{"formula": "ScTi3Ru4", "sg": "Im-3m", "xc": "PBEsol", "remark": "doubtful", "enthalpy of mixing ΔH_mix from the Pm-3m end members ScRu and TiRu [meV atom⁻¹]": -7.508}